DFT results

[SevenNet-l3i5 (machine-learned potential)] CaInCl3 in Cmcm: ΔHf = -1.81 eV/atom
[vdW-DF-cx] RhTi₂W in P4/mmm: ΔHf = -0.46 eV/atom
[hybrid DFT (HSE06)] C₂CaNi₂Sr in Fmmm: ΔHf = 0.14 eV/atom
[DFT (r2SCAN)] AlN₄Sc₂Y in P3m1: ΔHf = -1.71 eV/atom